DFT results

| formula | space group | system | functional | remark | isotropic part of the zinc-67 hyperfine coupling [MHz] | axial component (A∥ − A_iso)/2 of the ⁶⁷Zn hyperfine tensor [MHz] |
|---|---|---|---|---|---|---|
| IGZO | No. 10 | N at the O position paired with N at the O position (N_O–N_O), Ga and Zn ordered in rows, charge +1, spin 1/2, on the O site with 2 Ga and 2 Zn at a mean 1.99 Å and the O site with 2 Ga and 2 Zn at a mean 1.99 Å, about C2h symmetry, nucleus: Zn with 4 O at 1.97 to 2.25 Å and 1 N at 2.29 Å, 2.29 Å from the atom with the most spin, mean of 4 alike | HSE06 | the isotropic part lacks core polarization | 18.4 | 2.37 |
| wurtzite ZnO | P63mc | Pd on Zn's site, charge +1, spin 3/2, about C3v symmetry, nucleus: Zn with 4 O at 1.96 to 2.01 Å, 3.29 Å from the atom with the most spin, mean of 3 alike | DD-PBE0 on HSE06 geometries | the isotropic part lacks core polarization | -1.58 | -0.25 |
| wurtzite gallium(III) nitride | - | F at the N position paired with Zn at the Ga position (F_N–Zn_Ga), charge 0, spin 1/2, about C1 symmetry, nucleus: Zn with 3 N at 1.96 to 1.98 Å and 1 F at 2.20 Å, part of the defect, 3.43 Å from the atom with the most spin | r2SCAN on HSE06 geometries | this charge is never the stable one; the isotropic part lacks core polarization | 2.62 | 1.24 |
| monoclinic gallium(III) oxide | - | Fe at the Ga position paired with Zn at the Ga position (Fe_Ga–Zn_Ga), charge 0, spin 2, on the Ga site with 4 O at a mean 1.84 Å and the Ga site with 6 O at a mean 2.00 Å, about C1 symmetry, nucleus: Zn with 4 O at 1.90 to 2.03 Å, part of the defect, 3.37 Å from the atom with the most spin | PBEsol on HSE06 geometries | the isotropic part lacks core polarization | 0.78 | 0.58 |